## Cl4Cs2I2Pa (I4/mmm)
r2SCAN+rVV10 shifted to the HSE06 gap results
refractive index in the long-wavelength limit: 1.74
electronic dielectric constant: 3.03
n(589 nm): 1.77
long-wavelength Δn: 0.050
Δn(589 nm): 0.057
Abbe's number: 39

## Fe2PuCl8 (C2/m)
r2SCAN+U+rVV10 shifted to the HSE06 gap results
refractive index in the long-wavelength limit: 2.46
electronic dielectric constant: 6.04
n(589 nm): 1.81
long-wavelength Δn: 1.349
Δn(589 nm): 0.367
lowest photon energy with direct absorption coefficient α_dir ≥ 1 μm⁻¹: 0.66 eV

## Cu3O5Sr2 (Immm)
r2SCAN shifted to the HSE06 gap results
refractive index in the long-wavelength limit: 2.47
electronic dielectric constant: 6.09
n(589 nm): 2.76
long-wavelength Δn: 0.816
Δn(589 nm): 1.149
lowest photon energy with direct absorption coefficient α_dir ≥ 1 μm⁻¹: 2.95 eV

## INZn2 (Pnma)
r2SCAN shifted to the HSE06 gap results
refractive index in the long-wavelength limit: 2.37
electronic dielectric constant: 5.61
n(589 nm): 2.49
long-wavelength Δn: 0.062
Δn(589 nm): 0.065
Abbe's number: 15